First-principles data

Within r²SCAN, the cobalt platinum phosphide CoPtP (P4/nmm, no. 129) is found to have a bulk modulus of 212 GPa.
Within G₀W₀@r2SCAN (with r2SCAN's spin-orbit coupling added), Ba5HfIn3O18Ta3 (P1, no. 1) is found to have a calculated least direct gap by G0W0 with spin-orbit coupling of 4.80 eV and a calculated excess of the least direct gap over the band gap by G0W0 with spin-orbit coupling of 0.15 eV.
Within r²SCAN, L12 In3Sc is found to have a density of 7.14 g/cm³, an energy above competing phases of -18 meV/atom, a cohesive energy of 3.20 eV/atom and a states at Fermi level of 0.52 per eV per atom.
GeSi5 (Cmc21, no. 36) was studied in HSE06+D3, where its volume equals 19.9 Å³/atom.
NKN (Amm2, no. 38) was studied in r²SCAN, where its volume equals 12.7 Å³/atom.
the lithium copper telluride Li9Cu7Te8 (F-43m, no. 216) was studied in r2SCAN+rVV10, where its net moment equals 0.00 μB/atom.
Within r²SCAN, Mo8PSi15 (P4mm, no. 99) is found to have a density of 6.32 g/cm³, an energy above competing phases of 25 meV/atom, a cohesive energy of 5.39 eV/atom and a states at Fermi level of 0.15 per eV per atom.
Within r²SCAN, the (001) face of palladium aluminum fluoride PdAlF5 (C2/c, no. 15) is found to have a surface energy of 0.69 J/m2.